Computed values

Compound & Symmetry & Case & Functional & Remark & ΔHf [eV/atom] & observed \\
\hline
CuCd4As3 & P-6m2 & - & PET-OMat-S (machine-learned potential) & - & 0.10 & - \\
Pb2HfZrO6 & R3m & - & PBE & - & -2.55 & - \\
Fe3Mn & R-3m & - & LDA & - & 0.06 & - \\
Mg2AsBr & R3m & - & PBE+D3(BJ) & - & -0.75 & - \\
C3Nb4Ta2 & Cm & - & PBE & doubtful: it includes the strain energy of another functional's geometry & -0.57 & - \\
Sr2BiNbO6 & I4/m & - & SevenNet-l3i5 (machine-learned potential) & - & -2.41 & - \\
HgSSeZn & R3m & - & PBEsol & - & -0.41 & - \\
2H-SiC & P63mc & started as wurtzite & PBE & doubtful: it includes the strain energy of another functional's geometry & -0.27 & SiC (phase not stated): formation enthalpy -65.3 kJ/mol (298 K, marked uncertain) \\